Relaxed structures from a DFT study of these cases:
- MoO2Cl2 adsorbed on a full inhibitor layer of isopropanol (bound by iPrOH → C3H7O* + ½ H2; 5.0 per nm²) on bare TiN(100)
- the reaction MoO2Cl2 → MoO2Cl* + Cl* at a full inhibitor layer of isopropanol (bound by iPrOH → C3H7O* + ½ H2; 5.0 per nm²) on bare TiN(100)
- the reaction [C3H7O]* + MoO2Cl2 → Cl* + [C3H7O]MoO2Cl at a full inhibitor layer of isopropanol (bound by iPrOH → C3H7O* + ½ H2; 5.0 per nm²) on bare TiN(100)
- MoO2Cl2 adsorbed on a full inhibitor layer of isopropanol (bound by iPrOH → C3H7O* + ½ H2; 5.0 per nm²), less one molecule per cell, on bare TiN(100)
- the reaction [C3H7O]* + MoO2Cl2 → Cl* + [C3H7O]MoO2Cl at a full inhibitor layer of isopropanol (bound by iPrOH → C3H7O* + ½ H2; 5.0 per nm²), less one molecule per cell, on bare TiN(100)
- the reaction MoO2Cl2 → MoO2Cl2* (between the inhibitors) at a full inhibitor layer of isopropanol (bound by iPrOH → C3H7O* + ½ H2; 5.0 per nm²), less one molecule per cell, on bare TiN(100)

They can include metastable forms and reference structures, such as a clean host or a free molecule. Learned potentials proposed many of the starting structures, and made any amorphous part.

A slab (C27Cl2H63MoN80O11Ti80), relaxed in r2SCAN+rVV10 with the first 80 atoms held:
264
Lattice="13.3585 0 0 0 13.3585 0 0 0 27.5" pbc="T T F"
N 0 0 6
N 6.679 0 6
Ti 4.676 0.668 6
Ti 11.355 0.668 6
N 2.672 1.336 6
N 9.351 1.336 6
Ti 0.668 2.004 6
Ti 7.347 2.004 6
N 5.343 2.672 6
N 12.023 2.672 6
Ti 3.34 3.34 6
Ti 10.019 3.34 6
N 1.336 4.008 6
N 8.015 4.008 6
Ti 6.011 4.676 6
Ti 12.691 4.676 6
N 4.008 5.343 6
N 10.687 5.343 6
Ti 2.004 6.011 6
Ti 8.683 6.011 6
N 0 6.679 6
N 6.679 6.679 6
Ti 4.676 7.347 6
Ti 11.355 7.347 6
N 2.672 8.015 6
N 9.351 8.015 6
Ti 0.668 8.683 6
Ti 7.347 8.683 6
N 5.343 9.351 6
N 12.023 9.351 6
Ti 3.34 10.019 6
Ti 10.019 10.019 6
N 1.336 10.687 6
N 8.015 10.687 6
Ti 6.011 11.355 6
Ti 12.691 11.355 6
N 4.008 12.023 6
N 10.687 12.023 6
Ti 2.004 12.691 6
Ti 8.683 12.691 6
Ti 0 0 8.112
Ti 6.679 0 8.112
N 4.676 0.668 8.112
N 11.355 0.668 8.112
Ti 2.672 1.336 8.112
Ti 9.351 1.336 8.112
N 0.668 2.004 8.112
N 7.347 2.004 8.112
Ti 5.343 2.672 8.112
Ti 12.023 2.672 8.112
N 3.34 3.34 8.112
N 10.019 3.34 8.112
Ti 1.336 4.008 8.112
Ti 8.015 4.008 8.112
N 6.011 4.676 8.112
N 12.691 4.676 8.112
Ti 4.008 5.343 8.112
Ti 10.687 5.343 8.112
N 2.004 6.011 8.112
N 8.683 6.011 8.112
Ti 0 6.679 8.112
Ti 6.679 6.679 8.112
N 4.676 7.347 8.112
N 11.355 7.347 8.112
Ti 2.672 8.015 8.112
Ti 9.351 8.015 8.112
N 0.668 8.683 8.112
N 7.347 8.683 8.112
Ti 5.343 9.351 8.112
Ti 12.023 9.351 8.112
N 3.34 10.019 8.112
N 10.019 10.019 8.112
Ti 1.336 10.687 8.112
Ti 8.015 10.687 8.112
N 6.011 11.355 8.112
N 12.691 11.355 8.112
Ti 4.008 12.023 8.112
Ti 10.687 12.023 8.112
N 2.004 12.691 8.112
N 8.683 12.691 8.112
N 6.672 0.004 10.222
Ti 4.661 0.683 10.233
Ti 11.357 0.672 10.228
Ti 0.692 1.994 10.236
Ti 7.351 2.014 10.223
N 12.034 2.672 10.235
Ti 3.331 3.327 10.232
Ti 10.02 3.337 10.232
N 8.017 4.015 10.225
Ti 6.01 4.688 10.227
Ti 12.701 4.678 10.237
N 4.007 5.346 10.233
Ti 2.007 6.015 10.242
Ti 8.692 6.014 10.231
N 0.004 6.677 10.22
Ti 11.358 7.333 10.23
Ti 4.673 7.372 10.248
N 9.345 8.017 10.225
Ti 0.663 8.678 10.236
Ti 7.314 8.663 10.238
Ti 10.042 10.008 10.217
N 1.342 10.686 10.235
N 8.012 10.693 10.233
Ti 5.973 11.353 10.226
Ti 12.697 11.363 10.221
N 10.686 12.026 10.223
Ti 2.017 12.699 10.236
Ti 8.692 12.733 10.224
N 0.004 0 10.262
N 2.674 1.335 10.264
N 9.357 1.347 10.258
N 5.345 2.678 10.26
N 1.339 4.006 10.266
N 10.69 5.34 10.262
N 6.676 6.681 10.27
N 2.67 8.014 10.267
N 12.023 9.348 10.259
N 5.343 9.356 10.275
Ti 3.349 9.998 10.259
N 4.001 12.019 10.261
Ti 6.681 0.018 12.212
Ti 12.029 2.66 12.221
Ti 8.027 4.025 12.218
Ti 4.017 5.34 12.23
Ti 13.351 6.694 12.231
Ti 9.349 8 12.217
Ti 1.321 10.663 12.246
Ti 8.021 10.706 12.212
Ti 10.683 12.046 12.206
N 4.695 0.671 12.293
N 11.355 0.672 12.322
N 0.658 1.991 12.315
N 7.371 2.013 12.287
N 10.027 3.338 12.326
N 3.352 3.355 12.319
N 6.018 4.681 12.294
N 12.693 4.669 12.303
N 2.004 6.004 12.308
N 8.684 6.016 12.331
N 11.346 7.336 12.318
N 4.666 7.357 12.339
N 0.649 8.685 12.31
N 7.363 8.693 12.349
N 3.321 9.984 12.34
N 10.002 10.033 12.318
N 12.668 11.346 12.274
N 6.033 11.389 12.296
N 2.004 12.671 12.284
Ti 2.685 1.335 12.431
Ti 5.366 9.366 12.398
N 8.685 12.703 12.35
Ti 11.966 9.37 12.542
Ti 9.347 1.343 12.629
Ti 5.364 2.686 12.569
Ti 1.339 4.003 12.622
Ti 10.705 5.33 12.596
Ti 6.671 6.682 12.586
Ti 4.006 12.014 12.559
Ti 0.008 13.329 12.59
Ti 2.66 8.005 12.656
H 0.554 10.3 14.235
O 5.567 2.658 14.35
H 13.327 6.189 14.286
H 8.579 10.347 14.29
H 6.933 0.303 14.387
O 1.235 3.993 14.408
O 10.71 5.22 14.416
H 3.834 5.804 14.38
O 6.518 6.642 14.405
O 2.437 7.811 14.446
O 11.837 9.392 14.375
O 4.014 11.763 14.362
O 0.005 13.046 14.362
O 9.329 1.348 14.458
H 8.252 3.879 14.515
H 9.264 8.377 14.488
H 12.186 2.815 14.643
O 5.624 9.701 14.566
H 1.991 11.382 14.621
Cl 2.748 1.245 14.726
H 13.259 7.966 14.698
H 7.282 11.54 14.662
H 10.439 12.275 14.719
H 5.183 0.198 14.868
H 5.051 4.556 14.875
C 0.232 6.981 15.008
C 7.814 10.656 15.014
C 1.047 10.959 14.96
C 4.548 5.479 15.149
H 10.497 7.271 15.138
H 7.246 8.559 15.114
C 6.178 0.516 15.163
H 0.126 1.71 15.181
H 8.258 5.547 15.152
H 2.071 5.946 15.167
H 10.42 3.433 15.342
C 8.603 4.531 15.328
C 1.713 6.962 15.333
C 9.969 8.206 15.314
C 6.823 9.539 15.332
H 11.46 0.192 15.392
C 6.184 2.004 15.433
C 12.928 2.609 15.429
C 5.543 6.586 15.428
H 5.011 7.547 15.427
C 0.105 12.063 15.375
H 7.222 2.343 15.463
C 10.107 4.473 15.455
C 10.948 9.358 15.462
H 10.4 10.305 15.462
H 12.47 11.623 15.488
C 9.367 0.552 15.621
C 0.506 3.783 15.597
C 10.548 12.981 15.554
H 8.452 13.317 15.657
H 13.269 4.684 15.762
H 1.269 10.295 15.791
H 12.991 6.703 15.875
Mo 4.475 10.764 15.894
H 8.396 10.95 15.89
H 3.932 5.276 16.026
H 6.48 13.317 16.049
H 8.125 4.145 16.228
H 9.346 8.099 16.207
H 12.363 2.444 16.349
O 3.278 9.787 16.498
H 10.643 12.393 16.471
H 1.533 13.113 16.611
H 4.45 2.053 16.712
C 5.493 2.365 16.738
H 1.946 2.633 16.732
C 0.531 12.691 16.693
C 1.425 3.586 16.795
C 10.552 4.984 16.819
C 6.201 6.359 16.786
C 1.943 7.322 16.79
C 11.679 9.259 16.799
C 6.446 9.623 16.817
C 9.43 1.389 16.893
H 8.617 2.112 16.94
H 5.538 3.441 16.906
H 2.165 4.384 16.853
H 11.639 5.024 16.891
H 6.515 5.323 16.898
H 7.082 6.99 16.913
H 12.114 8.271 16.946
H 12.476 9.998 16.867
H 13.197 0.121 16.993
H 10.379 1.921 16.963
H 10.155 5.982 17.015
H 3.006 7.372 17.024
H 1.501 8.285 17.043
H 5.737 8.854 17.12
H 6.085 10.636 17.166
H 1.482 6.552 17.413
H 7.333 9.53 17.449
H 0.546 11.928 17.476
Cl 4.328 12.549 17.461
H 5.983 1.859 17.573
H 10.185 4.316 17.602
H 5.491 6.581 17.587
H 10.974 9.441 17.614
H 0.83 3.608 17.713
H 9.345 0.731 17.761

A slab (C27Cl2H63MoN80O11Ti80, net moment 1.7 μB), relaxed in r2SCAN+rVV10 with the first 80 atoms held:
264
Lattice="13.3585 0 0 0 13.3585 0 0 0 27.5" pbc="T T F"
N 0 0 6
N 6.679 0 6
Ti 4.676 0.668 6
Ti 11.355 0.668 6
N 2.672 1.336 6
N 9.351 1.336 6
Ti 0.668 2.004 6
Ti 7.347 2.004 6
N 5.343 2.672 6
N 12.023 2.672 6
Ti 3.34 3.34 6
Ti 10.019 3.34 6
N 1.336 4.008 6
N 8.015 4.008 6
Ti 6.011 4.676 6
Ti 12.691 4.676 6
N 4.008 5.343 6
N 10.687 5.343 6
Ti 2.004 6.011 6
Ti 8.683 6.011 6
N 0 6.679 6
N 6.679 6.679 6
Ti 4.676 7.347 6
Ti 11.355 7.347 6
N 2.672 8.015 6
N 9.351 8.015 6
Ti 0.668 8.683 6
Ti 7.347 8.683 6
N 5.343 9.351 6
N 12.023 9.351 6
Ti 3.34 10.019 6
Ti 10.019 10.019 6
N 1.336 10.687 6
N 8.015 10.687 6
Ti 6.011 11.355 6
Ti 12.691 11.355 6
N 4.008 12.023 6
N 10.687 12.023 6
Ti 2.004 12.691 6
Ti 8.683 12.691 6
Ti 0 0 8.112
Ti 6.679 0 8.112
N 4.676 0.668 8.112
N 11.355 0.668 8.112
Ti 2.672 1.336 8.112
Ti 9.351 1.336 8.112
N 0.668 2.004 8.112
N 7.347 2.004 8.112
Ti 5.343 2.672 8.112
Ti 12.023 2.672 8.112
N 3.34 3.34 8.112
N 10.019 3.34 8.112
Ti 1.336 4.008 8.112
Ti 8.015 4.008 8.112
N 6.011 4.676 8.112
N 12.691 4.676 8.112
Ti 4.008 5.343 8.112
Ti 10.687 5.343 8.112
N 2.004 6.011 8.112
N 8.683 6.011 8.112
Ti 0 6.679 8.112
Ti 6.679 6.679 8.112
N 4.676 7.347 8.112
N 11.355 7.347 8.112
Ti 2.672 8.015 8.112
Ti 9.351 8.015 8.112
N 0.668 8.683 8.112
N 7.347 8.683 8.112
Ti 5.343 9.351 8.112
Ti 12.023 9.351 8.112
N 3.34 10.019 8.112
N 10.019 10.019 8.112
Ti 1.336 10.687 8.112
Ti 8.015 10.687 8.112
N 6.011 11.355 8.112
N 12.691 11.355 8.112
Ti 4.008 12.023 8.112
Ti 10.687 12.023 8.112
N 2.004 12.691 8.112
N 8.683 12.691 8.112
N 6.673 0.003 10.223
Ti 4.662 0.684 10.231
Ti 11.358 0.672 10.228
Ti 0.691 1.995 10.234
Ti 7.352 2.013 10.225
N 12.034 2.672 10.234
Ti 3.331 3.328 10.231
Ti 10.02 3.337 10.232
N 8.017 4.014 10.225
Ti 6.01 4.688 10.227
Ti 12.701 4.678 10.236
N 4.007 5.346 10.234
Ti 2.008 6.015 10.243
Ti 8.691 6.015 10.232
N 0.004 6.677 10.219
Ti 11.357 7.334 10.23
N 9.346 8.017 10.226
Ti 0.663 8.678 10.234
Ti 7.316 8.662 10.241
Ti 10.039 10.008 10.218
N 1.342 10.686 10.233
N 8.013 10.692 10.239
Ti 5.98 11.351 10.227
Ti 12.697 11.362 10.22
N 10.686 12.026 10.223
Ti 2.012 12.702 10.231
Ti 8.691 12.732 10.225
N 0.003 0 10.26
N 2.674 1.336 10.262
N 9.357 1.346 10.257
N 5.346 2.678 10.259
N 1.339 4.006 10.265
N 10.689 5.34 10.262
N 6.676 6.681 10.27
Ti 4.675 7.371 10.253
N 2.671 8.014 10.267
N 12.022 9.349 10.258
N 5.343 9.356 10.281
Ti 3.347 9.997 10.258
N 4.002 12.019 10.258
Ti 6.682 0.015 12.217
Ti 12.03 2.658 12.22
Ti 8.027 4.024 12.219
Ti 4.016 5.34 12.234
Ti 13.35 6.694 12.231
Ti 9.35 7.999 12.22
Ti 1.32 10.663 12.245
Ti 8.02 10.705 12.226
Ti 10.684 12.045 12.206
N 4.695 0.673 12.287
N 11.357 0.67 12.322
N 0.658 1.99 12.315
N 7.372 2.013 12.288
N 10.028 3.336 12.325
N 3.351 3.355 12.317
N 6.018 4.681 12.293
N 12.694 4.668 12.3
N 2.004 6.004 12.308
N 8.684 6.015 12.332
N 11.346 7.336 12.317
N 4.666 7.357 12.341
N 0.649 8.686 12.305
N 3.322 9.985 12.34
N 10.004 10.032 12.314
N 12.67 11.346 12.273
N 6.032 11.382 12.3
N 2.001 12.676 12.273
N 8.687 12.703 12.349
Ti 2.682 1.337 12.425
N 7.36 8.693 12.355
Ti 5.365 9.372 12.39
Ti 11.968 9.372 12.541
Ti 4.003 12.023 12.52
Ti 9.35 1.342 12.633
Ti 5.363 2.684 12.568
Ti 1.339 4.003 12.622
Ti 10.706 5.328 12.594
Ti 6.671 6.681 12.596
Ti 0.011 13.326 12.593
Ti 2.657 8.004 12.657
O 5.556 2.66 14.35
H 13.327 6.15 14.265
H 0.562 10.259 14.25
H 8.627 10.358 14.295
O 3.99 11.825 14.326
H 6.976 0.34 14.373
O 1.232 3.988 14.407
O 10.719 5.212 14.411
H 3.826 5.859 14.367
O 6.516 6.629 14.405
O 2.417 7.81 14.442
O 11.85 9.4 14.371
O 0.024 13.031 14.365
O 9.341 1.339 14.458
H 8.271 3.852 14.512
H 9.289 8.375 14.491
H 1.994 11.377 14.536
Cl 2.749 1.251 14.724
H 12.196 2.791 14.652
H 13.234 7.936 14.652
O 5.645 9.764 14.728
H 7.305 11.529 14.667
H 10.48 12.275 14.725
H 5.224 0.181 14.832
H 5.005 4.564 14.851
C 1.078 10.94 14.935
C 0.213 6.957 14.976
H 7.269 8.581 15.032
C 7.868 10.668 15.027
C 6.207 0.521 15.142
C 4.524 5.497 15.134
H 8.265 5.528 15.135
H 10.533 7.263 15.115
H 0.142 1.698 15.195
H 2.059 5.944 15.159
H 10.438 3.427 15.344
C 8.614 4.516 15.319
C 1.689 6.955 15.323
C 10.001 8.192 15.31
H 11.487 0.199 15.406
C 6.167 2.003 15.435
C 12.939 2.595 15.438
C 5.549 6.568 15.44
C 6.904 9.542 15.393
C 0.145 12.045 15.374
H 7.194 2.372 15.493
C 10.118 4.466 15.452
H 5.054 7.547 15.479
C 10.973 9.346 15.47
H 10.422 10.291 15.487
H 12.511 11.608 15.509
C 9.388 0.543 15.624
C 0.51 3.776 15.6
C 10.578 12.983 15.561
H 8.479 13.299 15.657
H 13.266 4.673 15.764
H 12.96 6.687 15.837
H 1.37 10.298 15.765
Mo 4.373 10.83 15.875
H 8.456 11.002 15.884
H 3.899 5.298 16.005
H 6.515 13.313 16.019
H 8.136 4.137 16.222
H 9.383 8.067 16.202
H 12.375 2.432 16.36
H 10.668 12.394 16.477
O 3.344 9.699 16.584
H 1.6 13.087 16.586
H 4.429 1.926 16.709
C 5.444 2.317 16.735
H 1.969 2.646 16.73
C 0.599 12.667 16.686
C 1.433 3.591 16.796
C 10.556 4.983 16.816
C 6.21 6.272 16.782
C 1.898 7.314 16.782
C 11.718 9.233 16.797
C 9.437 1.382 16.893
H 8.619 2.099 16.934
H 5.402 3.393 16.898
H 2.161 4.4 16.855
H 11.642 5.031 16.892
H 6.466 5.218 16.864
H 7.122 6.854 16.914
H 12.148 8.242 16.936
C 6.765 9.48 16.915
H 12.52 9.967 16.862
H 13.277 0.101 17.001
H 10.382 1.922 16.969
H 10.151 5.978 17.009
H 2.956 7.352 17.036
H 1.468 8.285 17.025
H 5.935 8.847 17.229
H 7.683 9.061 17.336
H 1.412 6.55 17.396
H 6.639 10.472 17.359
H 0.621 11.901 17.465
H 5.971 1.855 17.573
H 10.191 4.314 17.598
H 5.521 6.517 17.594
H 11.021 9.416 17.619
Cl 4.663 12.369 17.608
H 0.84 3.602 17.714
H 9.352 0.726 17.762

A slab (C27Cl2H63MoN80O11Ti80), relaxed in r2SCAN+rVV10 with the first 80 atoms held:
264
Lattice="13.3585 0 0 0 13.3585 0 0 0 27.5" pbc="T T F"
N 0 0 6
N 6.679 0 6
Ti 4.676 0.668 6
Ti 11.355 0.668 6
N 2.672 1.336 6
N 9.351 1.336 6
Ti 0.668 2.004 6
Ti 7.347 2.004 6
N 5.343 2.672 6
N 12.023 2.672 6
Ti 3.34 3.34 6
Ti 10.019 3.34 6
N 1.336 4.008 6
N 8.015 4.008 6
Ti 6.011 4.676 6
Ti 12.691 4.676 6
N 4.008 5.343 6
N 10.687 5.343 6
Ti 2.004 6.011 6
Ti 8.683 6.011 6
N 0 6.679 6
N 6.679 6.679 6
Ti 4.676 7.347 6
Ti 11.355 7.347 6
N 2.672 8.015 6
N 9.351 8.015 6
Ti 0.668 8.683 6
Ti 7.347 8.683 6
N 5.343 9.351 6
N 12.023 9.351 6
Ti 3.34 10.019 6
Ti 10.019 10.019 6
N 1.336 10.687 6
N 8.015 10.687 6
Ti 6.011 11.355 6
Ti 12.691 11.355 6
N 4.008 12.023 6
N 10.687 12.023 6
Ti 2.004 12.691 6
Ti 8.683 12.691 6
Ti 0 0 8.112
Ti 6.679 0 8.112
N 4.676 0.668 8.112
N 11.355 0.668 8.112
Ti 2.672 1.336 8.112
Ti 9.351 1.336 8.112
N 0.668 2.004 8.112
N 7.347 2.004 8.112
Ti 5.343 2.672 8.112
Ti 12.023 2.672 8.112
N 3.34 3.34 8.112
N 10.019 3.34 8.112
Ti 1.336 4.008 8.112
Ti 8.015 4.008 8.112
N 6.011 4.676 8.112
N 12.691 4.676 8.112
Ti 4.008 5.343 8.112
Ti 10.687 5.343 8.112
N 2.004 6.011 8.112
N 8.683 6.011 8.112
Ti 0 6.679 8.112
Ti 6.679 6.679 8.112
N 4.676 7.347 8.112
N 11.355 7.347 8.112
Ti 2.672 8.015 8.112
Ti 9.351 8.015 8.112
N 0.668 8.683 8.112
N 7.347 8.683 8.112
Ti 5.343 9.351 8.112
Ti 12.023 9.351 8.112
N 3.34 10.019 8.112
N 10.019 10.019 8.112
Ti 1.336 10.687 8.112
Ti 8.015 10.687 8.112
N 6.011 11.355 8.112
N 12.691 11.355 8.112
Ti 4.008 12.023 8.112
Ti 10.687 12.023 8.112
N 2.004 12.691 8.112
N 8.683 12.691 8.112
N 6.681 0.001 10.212
Ti 4.683 0.711 10.201
Ti 11.367 0.681 10.232
N 2.668 1.34 10.21
Ti 0.658 1.999 10.231
Ti 7.352 2.025 10.222
N 12.026 2.676 10.25
Ti 3.346 3.34 10.239
Ti 10.029 3.337 10.244
N 8.018 4.016 10.229
Ti 6.007 4.685 10.239
N 4.002 5.356 10.245
Ti 8.688 6.01 10.237
N 9.348 8.014 10.23
Ti 7.306 8.669 10.223
Ti 3.354 9.962 10.214
Ti 10.045 10 10.229
N 1.342 10.678 10.231
N 8.028 10.686 10.218
Ti 6.013 11.323 10.204
Ti 12.686 11.348 10.224
N 4.001 12.021 10.229
N 10.688 12.024 10.226
Ti 1.974 12.707 10.209
Ti 8.701 12.726 10.212
N 9.357 1.345 10.261
N 5.348 2.684 10.264
N 1.339 4.012 10.287
Ti 12.678 4.679 10.258
N 10.681 5.342 10.269
Ti 1.998 6.044 10.271
N 0.003 6.666 10.271
N 6.673 6.68 10.271
Ti 11.377 7.329 10.25
Ti 4.68 7.373 10.256
N 2.665 8.013 10.28
Ti 0.649 8.664 10.253
N 12.028 9.342 10.267
N 5.342 9.353 10.273
N 13.351 13.354 10.262
Ti 6.684 0.024 12.181
Ti 2.671 1.324 12.224
Ti 7.995 4.011 12.25
Ti 9.369 8.014 12.221
Ti 1.333 10.704 12.214
Ti 7.999 10.711 12.209
Ti 4.025 12.021 12.185
Ti 10.689 12.023 12.214
N 4.678 0.649 12.294
N 11.355 0.653 12.316
N 0.676 1.983 12.305
N 7.348 1.999 12.299
Ti 12.042 2.677 12.346
N 3.362 3.339 12.342
N 10.012 3.335 12.307
N 12.674 4.647 12.294
N 6.008 4.671 12.318
Ti 4.016 5.334 12.255
N 8.66 6.03 12.307
N 11.332 7.333 12.339
N 4.669 7.376 12.33
N 0.655 8.694 12.344
N 7.358 8.698 12.318
N 3.349 10.049 12.328
N 10.02 10.027 12.324
N 12.693 11.343 12.307
N 6.013 11.395 12.289
N 2.022 12.684 12.292
N 8.678 12.691 12.322
Ti 1.381 3.965 12.362
N 2.016 6.006 12.359
Ti 13.332 6.64 12.397
Ti 0.001 13.342 12.54
Ti 9.355 1.322 12.574
Ti 5.348 2.651 12.552
Ti 10.633 5.327 12.647
Ti 6.665 6.717 12.575
Ti 5.369 9.407 12.606
Ti 12.026 9.356 12.604
Ti 2.663 8.057 12.668
H 3.383 1.58 14.194
H 8.461 10.245 14.204
H 8.401 3.257 14.296
O 9.287 1.29 14.391
O 5.407 2.474 14.394
H 7.695 4.965 14.447
O 10.357 5.261 14.434
H 3.689 5.884 14.364
O 13.221 6.095 14.419
O 6.496 6.678 14.401
O 2.61 8.196 14.442
H 9.204 8.402 14.374
O 11.891 9.377 14.42
O 5.615 9.632 14.436
O 0.08 13.161 14.356
H 1.579 1.213 14.476
H 1.703 10.685 14.498
H 7.284 11.594 14.495
H 6.093 13.146 14.483
O 1.541 3.797 14.627
H 10.22 12.163 14.571
Cl 12.203 2.752 14.839
H 4.953 4.644 14.809
H 2.426 12.287 14.791
C 2.525 1.573 14.877
C 8.251 4.149 14.911
C 7.746 10.7 14.902
H 11.386 0.019 15.144
C 4.45 5.568 15.096
H 10.448 7.353 15.11
C 9.902 8.285 15.217
H 10.315 10.378 15.182
C 1.708 11.559 15.166
H 7.118 1.863 15.295
H 4.954 7.642 15.287
H 12.93 11.424 15.267
C 5.733 0.269 15.398
C 6.038 1.759 15.43
C 5.456 6.676 15.366
H 7.146 8.707 15.391
C 10.851 9.449 15.368
C 6.69 9.702 15.353
C 0.339 12.204 15.356
C 10.464 12.854 15.389
H 4.666 0.056 15.466
C 9.342 0.494 15.547
C 2.357 2.938 15.494
C 9.575 4.651 15.452
H 0.227 7.901 15.533
H 3.323 3.432 15.565
Mo 0.248 4.874 15.621
H 8.385 13.319 15.631
H 2.815 0.864 15.65
H 7.622 3.812 15.735
H 8.375 11.013 15.735
H 10.159 3.804 15.812
C 2.358 8.147 15.837
H 3.858 5.37 15.992
H 3.828 9.728 15.961
H 2.554 7.118 16.125
H 9.249 8.218 16.087
H 0.692 9.506 16.057
H 2.076 11.171 16.112
C 0.914 8.449 16.165
H 6.237 13.136 16.232
H 8.532 6.316 16.315
H 10.608 12.252 16.289
O 1.401 5.612 16.617
C 9.286 5.592 16.608
C 3.296 9.054 16.627
H 5.661 11.015 16.742
C 0.259 12.835 16.742
H 12.745 0.121 16.838
C 9.529 1.336 16.802
H 10.498 1.835 16.792
H 0.749 2.349 16.842
C 5.646 2.332 16.786
H 5.762 3.416 16.802
C 6.012 6.51 16.774
C 11.365 9.488 16.801
C 6.255 10.099 16.762
H 1.148 0.072 16.948
H 8.75 2.096 16.885
C 1.762 2.755 16.894
H 6.475 5.531 16.9
H 12.12 10.262 16.936
H 4.605 2.102 17.021
H 10.176 6.109 16.953
H 6.757 7.27 17.009
H 11.793 8.529 17.093
H 0.741 8.168 17.207
H 4.028 8.461 17.168
H 5.677 9.327 17.252
H 2.369 2.018 17.422
Cl 12.17 4.616 17.448
H 8.895 5.005 17.444
H 2.746 9.636 17.37
H 7.144 10.279 17.371
H 1.772 3.657 17.498
H 5.198 6.593 17.498
H 10.529 9.708 17.471
H 0.205 12.051 17.502
H 6.272 1.906 17.574
H 9.473 0.694 17.685
